Simulation summary

La2YSbO7 (Imma), holes / HSE06 + SOC / Seebeck coefficient at 600 K and a carrier concentration of 1e+18 cm⁻³ 649 uV/K / Seebeck coefficient at 600 K and a carrier concentration of 1e+19 cm⁻³ 451 uV/K / Seebeck coefficient at 600 K and a carrier concentration of 1e+20 cm⁻³ 257 uV/K / Seebeck coefficient at 600 K and a carrier concentration of 1e+21 cm⁻³ 87 uV/K
Sc2OSe2 (#12), p-type carriers / r2SCAN + SOC / Seebeck coefficient at 600 K and a carrier concentration of 1e+18 cm⁻³ 587 uV/K / Seebeck coefficient at 600 K and a carrier concentration of 1e+19 cm⁻³ 391 uV/K / Seebeck coefficient at 600 K and a carrier concentration of 1e+20 cm⁻³ 215 uV/K / Seebeck coefficient at 600 K and a carrier concentration of 1e+21 cm⁻³ 98 uV/K
YP5 (#11), electron transport / r2SCAN + SOC (remark: The undoped crystal's own electrons and holes change the coefficient by 10 μV/K or more up to 10¹⁹ per cm³ at 600 K and up to 10¹⁹ at 900 K, and the second set's often at heavier doping and lower temperature too. Those values hang on the gap, and on giving electrons and holes the same relaxation time. r2SCAN usually makes a gap too narrow. HSE06 gives these bands a gap of 0.70 eV) / Seebeck coefficient at 600 K and a carrier concentration of 1e+18 cm⁻³ -207 uV/K / Seebeck coefficient at 600 K and a carrier concentration of 1e+19 cm⁻³ -298 uV/K / Seebeck coefficient at 600 K and a carrier concentration of 1e+20 cm⁻³ -136 uV/K
tarbuttite (Zn2(PO4)(OH)), electron transport / HSE06 + SOC / Seebeck coefficient at 600 K and a carrier concentration of 1e+18 cm⁻³ -475 uV/K / Seebeck coefficient at 600 K and a carrier concentration of 1e+19 cm⁻³ -280 uV/K / Seebeck coefficient at 600 K and a carrier concentration of 1e+20 cm⁻³ -111 uV/K
Cs4KLiGa2F12 (#166), electron transport / r2SCAN + SOC / Seebeck coefficient at 600 K and a carrier concentration of 1e+18 cm⁻³ -492 uV/K / Seebeck coefficient at 600 K and a carrier concentration of 1e+19 cm⁻³ -297 uV/K / Seebeck coefficient at 600 K and a carrier concentration of 1e+20 cm⁻³ -123 uV/K
K2Ca(CO3)2 (#166), p-type carriers / HSE06 + SOC / Seebeck coefficient at 600 K and a carrier concentration of 1e+18 cm⁻³ 731 uV/K / Seebeck coefficient at 600 K and a carrier concentration of 1e+19 cm⁻³ 532 uV/K / Seebeck coefficient at 600 K and a carrier concentration of 1e+20 cm⁻³ 336 uV/K / Seebeck coefficient at 600 K and a carrier concentration of 1e+21 cm⁻³ 155 uV/K
Ag3In(PO4)2 (#12), p-type carriers / HSE06 + SOC / Seebeck coefficient at 600 K and a carrier concentration of 1e+18 cm⁻³ 767 uV/K / Seebeck coefficient at 600 K and a carrier concentration of 1e+19 cm⁻³ 569 uV/K / Seebeck coefficient at 600 K and a carrier concentration of 1e+20 cm⁻³ 371 uV/K / Seebeck coefficient at 600 K and a carrier concentration of 1e+21 cm⁻³ 173 uV/K
TeS2O8 (#12), p-type carriers / r2SCAN + SOC (remark: The holes are so heavy that they may hop rather than move in bands, which the calculation assumes) / Seebeck coefficient at 600 K and a carrier concentration of 1e+18 cm⁻³ 824 uV/K / Seebeck coefficient at 600 K and a carrier concentration of 1e+19 cm⁻³ 625 uV/K / Seebeck coefficient at 600 K and a carrier concentration of 1e+20 cm⁻³ 427 uV/K / Seebeck coefficient at 600 K and a carrier concentration of 1e+21 cm⁻³ 224 uV/K